ZrNb2Co4Ge4 (Immm, No. 71) by SG4 (remark: doubtful: it includes the strain energy of another functional's geometry) -> energy of mixing ΔE_mix (reference states: Nb3Co4Ge4 and Zr3Co4Ge4, both in space group Immm) -17.63 meV/atom